Calculated properties

Task: estimate the r2SCAN+U+rVV10 result for RbTiCl₄ [C2/c, monoclinic].
Answer: ΔE_hull 59 meV/atom and ρ_calc 2.56 g cm⁻³

Task: estimate the r²SCAN result for Mg₄AgAu₁₅ [P4/mmm, tetragonal].
Answer: cell volume per atom 17.3 Å^3/atom

Task: estimate the r2SCAN+U+rVV10 result for RbNiScCl₆ [P312, trigonal].
Answer: N_V (300 K) 4.5e+20 per cm³, energy offset ΔE to the next same-spin valence band 0.00 eV and ΔE to VB top of opposite spin 0.27 eV

Q: What does r²SCAN give for Rb3MnH6 [Fm-3m]?
A: The Rb 4p PDOS per atom integrated over occupied states is 6.0, the occupied Rb 4p band centre relative to E_F is -13.36 eV, the Mn 3d PDOS per atom integrated over occupied states is 5.7, the occupied Mn 3d band centre relative to E_F is -3.23 eV, the H 1s PDOS per atom integrated over occupied states is 1.4 and the occupied H 1s band centre relative to E_F is -4.35 eV.

Task: estimate the r2SCAN+rVV10 result for C₈H₃B₂Br₄MnO₃ [P1̄, triclinic].
Answer: average Bader volume per Mn atom 9.1 Å3, average Bader volume per H atom 6.2 Å3, average Bader volume per B atom 4.0 Å3, average Bader volume per C atom 10.8 Å3, average Bader volume per O atom 20.4 Å3 and average Bader volume per Br atom 38.8 Å3

Task: estimate the r²SCAN result for Heusler LiNi₂Sn.
Answer: elastic shear modulus 30.3 GPa, Young modulus 84.0 GPa, Poisson ratio (ν) 0.39, ρ_calc 7.69 g cm⁻³, bulk modulus (K) 124 GPa and universal anisotropy 16

Task: estimate the r²SCAN result for Ca₂Al₃Si [R3̄m, rhombohedral].
Answer: mean Bader effective charge Q_B of Ca 1.27 e, mean Bader effective charge Q_B of Al -0.20 e and mean Bader effective charge Q_B of Si -1.93 e

Q: What does r²SCAN give for LaYPt₄Ge₄ [P4mm, tetragonal]?
A: The N(E_F) including spin-orbit coupling is 0.50 per eV per atom.